crystal, symmetry, system, method, result
MoNi, Pmma, -, DFT-r2SCAN, DOS within ~0.2 eV of EF 0.843 states/eV per atom
HfMg2Zn2Zr7, "I4mm, No. 107", -, PET-OMat-S (machine-learned potential), formation energy per atom -0.09 eV/atom
Cs2I6MnSr, "Fm-3m, No. 225", -, HSEsol, calculated bandgap 3.77 eV
ordered Rb0.75K0.25I, "Cmmm, No. 65", -1% (001) biaxial strain, r2SCAN+D3(BJ)-ATM, V/N 47.4 Å^3/atom
BrHOSr, "P63mc, No. 186", using the SrHOCl cell parameters, DFT-r2SCAN, calculated smallest direct gap 5.523 eV
O6SeSnSr, "P312, No. 149", -, DFT-PBEsol, compression modulus 101 GPa
InB4PSb3As, P1, -, PET-OMAD-S (machine-learned potential), isotropic shear modulus μ (Hill approximation) 65.48 GPa; modulus of elasticity (Hill average) 160.5 GPa; largest normal-mode wavenumber at the simulation cell's Brillouin-zone center 645.9 cm-1; energy relative to the composition-weighted average of InB4PSb4 and InB4PAs4 in their I-4 forms 14.13 meV/atom; VRH Poisson's ratio 0.226; calculated Vickers hardness (empirical relation) 9.887 GPa
BaLa2O6Sn, "R3, No. 146", -, r2SCAN+D3(BJ), calculated bandgap 3.82 eV
Al2CaPbPt, "Fmm2, No. 42", -, rev-vdW-DF2, DOS within ~0.4 eV of EF 0.350 states/eV per atom
MnSe2Zn, "P-4m2, No. 115", -, PBEsol+DMFT, max. long-lived d moment (PM state) 4.732 μB; instantaneous d-shell moment (maximum over sites) 4.760 μB
Ga2MnS4, "I-4, No. 82", +1.5% (001) biaxial strain, DFT-r2SCAN, highest spin magnetic moment among all atomic sites 4.377 μB; strain-induced change in total energy 1.509 meV/atom; average in-plane stress (σxx + σyy)/2 (tensile > 0) 0.726 GPa
Ba2AgAuAs2, P-6m2, -, DFT-PBEsol, minimum optical phonon frequency ω_min at the Γ point (imaginary modes negative) 57.65 cm-1